{"formula": "In7WSe20 (indium tungsten selenide)", "sg": "P1", "xc": "hybrid DFT (HSE06)", "theoretical electronic band gap [eV]": 1.08}
{"formula": "HfFeAl5 intermetallic", "sg": "P4/mmm", "xc": "DFT (r2SCAN)", "theoretical electronic band gap [eV]": 0.00}
{"formula": "Y4Bi8Ta3SbO28", "sg": "P2/m", "xc": "r²SCANh", "theoretical electronic band gap [eV]": 3.01}
{"formula": "PbMg7Zn56O64 (lead magnesium zinc oxide)", "sg": "Cm", "xc": "hybrid DFT (HSE06)", "theoretical electronic band gap [eV]": 1.85}
{"formula": "TaXe15N16H16O48F32", "sg": "Cm", "xc": "hybrid DFT (HSE06)", "theoretical electronic band gap [eV]": 2.65}
{"formula": "Mn3Fe2Si3 (manganese iron silicide)", "sg": "P6_3/mcm", "xc": "DFT (r2SCAN)", "theoretical electronic band gap [eV]": 0.00}
{"formula": "Zr2Fe3Ir intermetallic", "sg": "R-3m", "xc": "DFT (r2SCAN)", "theoretical electronic band gap [eV]": 0.00}
{"formula": "Zn15HgSi8O32", "sg": "P1", "xc": "r²SCANh", "theoretical electronic band gap [eV]": 3.93}